| compound | system | functional | remark | NH2 dissociation energy to the free NH2 radical, Fermi level at the valence-band edge of In0.5Ga0.5As [eV] | E_bind (gas-phase NH2 radical reference, >0 = bound), EF at midgap of In0.5Ga0.5As [eV] |
|---|---|---|---|---|---|
| As dangling bond (backed by one Al, one Ga and one In) with added NH2 near the interface of Al2O3 on As-terminated In0.5Ga0.5As(001) | depth 0.8 Å in In0.5Ga0.5As from interface 2, between its lower As-terminated (001) face and Al2O3 | r²SCAN | one site in one model; the defect moves or rebonds away from this site; the site was built around H, so may be tight; a lower structure may be missing; the passivant also bonds to other atoms; not checked against measurements | 2.69 | 2.78 |